{"compound": "HfNbC", "space_group": "Pmn21", "system": "dilute Lu solute", "method": "DFT-r2SCAN", "heat of solution of Lu on Hf's site [eV]": 0.44, "heat of solution of Lu on Hf's site at saturation [eV]": 0.44, "change of volume by one atom of Lu on Hf's site [Å³]": 3.4}